Computed values

Formula	Symmetry	Theory	Result
Sc5CoAu4	P4/mmm	r²SCAN	Bader partial charge averaged over Sc sites 1.61 e; Bader partial charge averaged over Co sites -1.46 e; Bader partial charge averaged over Au sites -1.65 e
Hf1 Ir2 Y1	P4/mmm	r²SCAN	cell volume per atom 19 A^3/atom
In1 Mg8 Pd2	C2/m	r²SCAN	electric field gradient V_zz at Pd -1.74 ×10²¹ V/m²; Pd quadrupolar asymmetry parameter η_Q 0.53; size of the Pd NMR quadrupolar coupling C_Q 27.7 MHz; highest Pd NQR frequency 7.93 MHz; electric field gradient V_zz at In -6.91 ×10²¹ V/m²; In quadrupolar asymmetry parameter η_Q 0.90
RbGa(SeO4)2	C2/m	r2SCAN shifted to the HSE06 gap	energy at which direct absorption first reaches 1 per micrometre 5.54 eV; calculated optical absorption onset relative to E_g 0.49 eV; energy at which direct absorption first reaches 10 per micrometre 6.44 eV; α_direct at λ = 589 nm 0.00 per μm; ideal solar conversion efficiency of a 0.5 micron thick PV cell without phonon-assisted absorption 0.0 %
Ag4Zn5Ga	P4/mmm	r²SCAN	σ_abs/V for a small spherical nanoparticle in water at λ = 400–700 nm 8.4 μm²/μm³; σ_abs/V for a small spherical nanoparticle in water at λ = 700–1350 nm 1.5 μm²/μm³
K3 Mo1 O8 Sc3	C2/m	r2SCAN+U shifted to the HSE06 gap	refractive index (589 nm, nearly ⊥ ab plane) 1.88; n(589 nm) at 8° from the a axis 2.03; refractive index at 589 nm for light polarized along b 2.07
fransoletite (Ca3Be2(HPO4)2(PO4)2·4H2O)	-	HSE06	calculated smallest direct gap 7.24 eV; calculated band gap with SOC 7.24 eV
Sr8Co3N8	C2/m	r²SCAN	average Bader volume per Sr atom 18.9 Å³; average Bader volume per Co atom 18.8 Å³; average Bader volume per N atom 18.7 Å³
Zr4Co3In16	P4/mmm	r²SCAN	spectral position of the reflectivity minimum 560 nm; reflectance at the local minimum of the reflection spectrum 52 %
Gd1 O3 Sc1	R-3	r²SCAN	bulk modulus 159 GPa
Ga4 Ni3 Rh1	R3	r²SCAN	G-modulus 55.0 GPa; modulus of elasticity in tension 149 GPa; Poisson's ratio ν 0.35; ρ_calc 9.07 g/cm^3; bulk modulus B 169 GPa; elastic anisotropy (universal index) 0.04
NaAl11O17	R3m	r²SCAN	Al–O nearest-neighbor distance 1.68 Å; Na–O nearest-neighbor distance 2.60 Å
Ni1 Pd4	R-3m	r²SCAN	Drude plasma energy ħΩ_p 6.20 eV; rms electron group velocity at E_F 5.18 ×10⁵ m/s; interconnect figure of merit ρλ 8.11 ×10⁻¹⁶ Ω m²; lowest plasma frequency ω_p 4.80 eV; highest plasma frequency ω_p in any direction 6.79 eV; product of resistivity and electron mean free path along the most favourable axis 6.51 ×10⁻¹⁶ Ω m²
F3 Fe1 Tl1	Cmmm	r2SCAN+U	electron effective mass along the a axis 0.40 m_e; m_e* along b 0.42 m_e; electron effective mass along the c axis 0.73 m_e
Sn13 Zr20	P2/m	r²SCAN	Zr–Sn nearest-neighbor distance 2.80 Å; Zr–Zr nearest-neighbor distance 2.93 Å
C24H20Cl2O2	P-1	r2SCAN+rVV10	electron density-of-states effective mass 3.6 m_e; effective density of states in the conduction band at 300 K 1.7e+20 cm⁻³; energy distance from the lowest conduction band to the next 0.06 eV; m_h* 5.9 m_e; density-of-states mass m_d* for holes 6.7 m_e; 300 K effective density of valence-band states N_V 4.4e+20 cm⁻³
Ru1 Ti1 Zr1	P4/nmm	r²SCAN	reflectance at a wavelength of 450 nm 55 %; reflectance at a wavelength of 550 nm 55 %; reflectance at a wavelength of 633 nm 56 %; reflectance at a wavelength of 650 nm 57 %
C12H8O4	C2/c	HSE06	calculated bandgap 3.0 eV
WFePd6	P4/mmm	r²SCAN	average Bader volume per W atom 13.8 Å³; average Bader volume per Fe atom 11.4 Å³; average Bader volume per Pd atom 15.4 Å³
C1 La8 N3 O4	R-3m	r²SCAN	L* 38; color coordinate a* 9; b* coordinate in CIELAB colour space -9; chroma (C*_ab) 13
Ir1 Pt7	Fm-3m	r²SCAN	absorptive part of the interband relative permittivity at 3 eV 11; absorptive part of the interband relative permittivity at 5 eV 4.3
Ca5 F12 Li2	C2/m	r²SCAN	Li–F nearest-neighbor distance 1.93 Å; Ca–F nearest-neighbor distance 2.19 Å
Na2SnSi2O7	P-1	r2SCAN shifted to the HSE06 gap	energy at which direct absorption first reaches 1 per micrometre 6.27 eV; calculated optical absorption onset relative to E_g 0.63 eV; energy at which direct absorption first reaches 10 per micrometre 7.12 eV; α_direct at λ = 589 nm 0.00 per μm; ideal solar conversion efficiency of a 0.5 micron thick PV cell without phonon-assisted absorption 0.0 %
VNi3Pd2	Cmmm	r²SCAN	electric field gradient V_zz at V -0.79 ×10²¹ V/m²; V quadrupolar asymmetry parameter η_Q 0.79; size of the V NMR quadrupolar coupling C_Q 0.989 MHz; highest V NQR frequency 0.198 MHz; electric field gradient V_zz at Pd -4.01 ×10²¹ V/m²; Pd quadrupolar asymmetry parameter η_Q 0.25